First-principles data

Formula & Space group & Case & Functional & Remark & Lowest optical-branch frequency at the BZ center (negative for an imaginary mode) [cm-1] \\
\hline
AlCuMg & Cmcm & - & GAM & doubtful: it relaxed to a cell whose proportions differ from the given one's by over 8% & 78.02 \\
SnGe & Imm2 & shear strain of +1.12% between the [010] and [100] directions & GGA-PBEsol & - & 31.53 \\